Compound  Space group  Case  Method  Calculated energy band gap [eV]
ReTe2Cl12  P-1  [001] axis strained uniaxially by +2.4%  r2SCAN-L  1.18
BaCaCdAs2  Cmc21  -  rev-vdW-DF2  0.68
Mn3Co  P63/mmc  P = 2 GPa  PBEsol+DMFT  0.00
Ag5Ga3  C2/m  -  HSE03  0.00
Y2Ag  P-62m  P = 4 GPa  vdW-DF-cx  0.00
ZrSnPtS6  P3m1  -  HSE06 hybrid DFT  1.34
CsUF6 (caesium hexafluorouranate(V))  R-3  -  LDA+U  4.13
Ga7P2Bi4Sb  R3m  -  r2SCAN meta-GGA  0.00